DFT results

[r²SCAN+rVV10] Cr₂SiSe₅ (P2₁/m): volume = 22 Å³/atom
[HSEsol] Cs₄Sb₂IBrCl₁₀ (P4/mmm): volume = 33 Å³/atom
[r²SCAN] SrRh₅As₂ (Immm): volume = 17 Å³/atom
[r²SCAN+rVV10] AuInMoS₄ (P2): volume = 21 Å³/atom
[r²SCAN] Zr2Mn5Sn3 (P4/nmm): volume = 19 Å³/atom
[r²SCAN+rVV10] RbLiHfTeO6 (R3): volume = 13 Å³/atom
[r²SCAN+U] BeAl₂TiO₆ (Pnma): volume = 9 Å³/atom
[r²SCAN] CaHg2O3 (P-1): volume = 17 Å³/atom
[r²SCAN+rVV10] GeSi₂Se₆ (Cmce): volume = 27 Å³/atom
[r²SCAN] AuAl₅Si₄ (Amm2): volume = 19 Å³/atom
[r²SCAN] ZrNbC₂ (R3̄m): volume = 12 Å³/atom
[r²SCAN] FeCo₂Sn₃ (Cmmm): volume = 17 Å³/atom
[r²SCAN] Ti₂TaC (P2₁/m): volume = 14 Å³/atom
[r²SCAN+rVV10] LiTl2CuSiTe4 (Ima2): volume = 29 Å³/atom
[r²SCAN] Pr4Mn8GeSi3C4 (Pmm2): volume = 16 Å³/atom
[r²SCAN] PtAu₂ZrO₅ (Pmn2₁): volume = 14 Å³/atom
[r²SCAN+rVV10] CuSnP (P3m1): volume = 21 Å³/atom
[r²SCAN] MnFeIr (Cmcm): volume = 13 Å³/atom
[r²SCAN] AgAsTeO6 (P-31c): volume = 13 Å³/atom
[r²SCAN] Co₂NbSi (P2₁/m): volume = 13 Å³/atom
[r²SCAN] Mg3ZrO5 (P-1): volume = 11 Å³/atom
[r²SCAN+U] CuFeRu2O6 (C2/m): volume = 11 Å³/atom
[r²SCAN+rVV10] Hf2Se5 (P21/m): volume = 24 Å³/atom
[r²SCAN] Fe₇Al (C2/m): volume = 12 Å³/atom
[r²SCAN+rVV10] La₂SiN₂S₂ (P1̄): volume = 19 Å³/atom
[r²SCAN] PbSc₂O₂ (I4/mmm): volume = 17 Å³/atom
[r²SCAN] In2Si (Fm-3m): volume = 25 Å³/atom
[r²SCAN+rVV10] Zn₃Sb₂P₄ (Pna2₁): volume = 23 Å³/atom
[r²SCAN] MoRh₂Cu (P2₁/m): volume = 14 Å³/atom
[r²SCAN] Sc3PtZn2 (P-3m1): volume = 18 Å³/atom
[r²SCAN+rVV10] Ga2Te (R-3m): volume = 29 Å³/atom
[r²SCAN] Al₅N₄ (P3m1): volume = 11 Å³/atom